- ThCa2S4 (space group Cmmm), -4.5% axial strain in the [001] direction: r2SCAN+D3(BJ)-ATM strain energy 16.88 meV/atom, axial stress under uniaxial loading (tensile positive) -4.442 GPa
- InGaS3 (space group Cmc21), -2% uniaxial strain along [100]: rVV10 strain energy 2.617 meV/atom, axial stress under uniaxial loading (tensile positive) -1.841 GPa
- ordered In0.8Ga0.2P0.4Sb0.6 (space group R3m), biaxially strained by -1% in the (0001) plane: HSE06 strain energy 2.170 meV/atom, average in-plane normal stress (+ tensile, − compressive) -1.179 GPa
- CaZnGa2Al (space group I-4m2), +3% biaxial strain in the (001) plane, other dimensions held: PET-OMAD-S (machine-learned potential) strain energy 13.39 meV/atom, average in-plane normal stress (+ tensile, − compressive) 3.517 GPa
- OsRb2O2F4 (space group C2/m), [010], [100] shear strain component = +1.5%: r2SCAN-L strain energy 0.207 meV/atom, shear stress component 0.263 GPa
- Al3CuNbTa (space group R3m), +1% axial strain in the [1-100] direction: HISS strain energy 1.467 meV/atom, axial stress under uniaxial loading (tensile positive) 3.122 GPa
- SnGe3 (space group R-3m), +3% uniaxial strain along [11-20]: HSE06 strain energy 7.240 meV/atom, axial stress under uniaxial loading (tensile positive) 2.965 GPa
- Ir2MoTi3 (space group Cmmm), biaxially strained by +0.5% in the (001) plane: MACE-MPA-0 (machine-learned potential) strain energy 0.700 meV/atom, average in-plane normal stress (+ tensile, − compressive) 1.483 GPa
- ordered In0.4Al0.6P0.2As0.8 (space group I-4m2), [001], [100] shear strain component = +2.4%: r²SCAN strain energy 2.154 meV/atom, shear stress component 1.178 GPa
- BaSrO4 (space group Cmmm), +1% biaxial strain in the (100) plane, other dimensions held: r²SCAN strain energy 1.724 meV/atom, average in-plane normal stress (+ tensile, − compressive) 1.760 GPa
- alpha-Bi2SeO5, (100) biaxial strain, ε_∥ = +1.6%, ε_⊥ = 0: PET-OMat-S+D3(BJ) (machine-learned potential) strain energy 3.202 meV/atom, average in-plane normal stress (+ tensile, − compressive) 1.898 GPa
- SnZrHf2Se8 (space group P3m1), [11-20], [0001] shear strain component = +1.2%: optB88-vdW strain energy 0.112 meV/atom, shear stress component 0.111 GPa
- orthorhombic barium disilicide, biaxially strained by +0.8% in the (010) plane: SG4 strain energy 0.640 meV/atom, average in-plane normal stress (+ tensile, − compressive) 0.492 GPa
- ordered Al0.25Ga0.75P0.5Sb0.5 (space group C2), biaxially strained by -2% in the (100) plane: PET-OMAD-S (machine-learned potential) strain energy 5.802 meV/atom, average in-plane normal stress (+ tensile, − compressive) -1.978 GPa
- SnNa2TeO6 (space group R3), -2% axial strain in the [0001] direction: r²SCAN strain energy 1.440 meV/atom, axial stress under uniaxial loading (tensile positive) -1.799 GPa
- Sc3GaAlN5 (space group R3m), -1.5% uniaxial strain along [0001]: PET-OMat-S (machine-learned potential) strain energy 2.476 meV/atom, axial stress under uniaxial loading (tensile positive) -3.895 GPa
- ordered Sn0.5Ge0.5S0.25Se0.75 (space group R3m), +0.75% axial strain in the [11-20] direction: MACE-MPA-0 (machine-learned potential) (remark: doubtful: it relaxed to a cell whose proportions differ from the given one's by over 8%) strain energy -2.859 meV/atom, axial stress under uniaxial loading (tensile positive) 0.324 GPa
- AlNbO4 (aluminium niobate) (space group Cmmm), (100) biaxial strain, ε_∥ = +2%, ε_⊥ = 0: r²SCAN strain energy 14.81 meV/atom, average in-plane normal stress (+ tensile, − compressive) 11.45 GPa
- AlCoVLi (space group F-43m), biaxially strained by -2.4% in the (001) plane: r²SCAN strain energy 12.63 meV/atom, average in-plane normal stress (+ tensile, − compressive) -7.358 GPa
- 2H-zinc(II) sulfide, [0001], [11-20] shear strain component = +4.5%: r²SCAN strain energy 3.651 meV/atom, shear stress component 1.349 GPa
- SnGaKS4 (space group I-4), biaxially strained by +1.5% in the (001) plane: rev-vdW-DF2 strain energy 1.584 meV/atom, average in-plane normal stress (+ tensile, − compressive) 0.597 GPa
- hexagonal cadmium selenide, -0.75% axial strain in the [11-20] direction: PBEsol strain energy 0.238 meV/atom, axial stress under uniaxial loading (tensile positive) -0.315 GPa
- rock salt calcium telluride, biaxially strained by +1.5% in the (110) plane: OFR2 strain energy 3.205 meV/atom, average in-plane normal stress (+ tensile, − compressive) 1.211 GPa
- Mo2WS2Se4 (space group Cm), +2.4% axial strain in the [010] direction: GFN1-xTB (tight binding) strain energy 4.603 meV/atom, axial stress under uniaxial loading (tensile positive) 3.208 GPa